Crystal; Symmetry; Case; Theory; Remark; Surface energy γ [J m⁻²]
TiV2O7; C2/c; (100) surface; r2SCAN; -; 0.35
Rb2SrF4(1 1 1) surface; #55; -; r²SCAN+rVV10; -; 0.46
Mg8MoCd7AlSn15As32; P-4; (101) surface; r²SCAN+rVV10; -; 0.74
Na3Li4SrAg2Mg2Te8(1 0 0) surface; #6; -; r2SCAN; -; 0.32
La2TiVO6(1 1 0) surface; #14; -; r2SCAN; -; 1.54
Sc6RuTe2(21-30) surface; #189; -; r²SCAN+rVV10; -; 1.14
ScZr2TaSnC3(10-11) surface; #186; -; r2SCAN; -; 1.93
AgZnGaTe3(1 0 0) surface; #8; -; r²SCAN+rVV10; may be polar; 0.48
ordered SnTe0.5S0.5(0 0 1) surface; #11; -; r²SCAN+rVV10; perhaps lowered by a distortion; 0.39
Ti2Fe2Ru2AlSiH(1 1 2) surface; #47; -; r2SCAN; -; 1.71
LiBa24Sb6I29(1 1 -1) surface; #1; -; r2SCAN; perhaps lowered by a distortion; 0.18
Ba2Cu5Si2(0 0 1) surface; #12; -; r2SCAN; -; 0.57
La2BeB7(1 2 0) surface; #26; -; r2SCAN; -; 1.80
ordered CdSe0.25S0.75(0 1 0) surface; #31; -; r²SCAN+rVV10; -; 0.50
chalcopyrite-type BeSiP2(1 0 1) surface; -; -; r2SCAN; -; 1.29
Sc5Hg2B8(0 0 1) surface; #71; -; r2SCAN; -; 0.71